Computed values

At the RPBE//r2SCAN+rVV10 level, the reaction H(g) → H(surface) on β-Si₃N₄(101̄0) (clean starting surface, H(ads) surface density 9.1 nm⁻²) (A = 1.32 nm² per surface cell) (remark: not checked against measurements; a rebuilt layer, which a real surface needn't reach) shows a mean energy change of the reaction on going from zero to this coverage of -3.68 eV.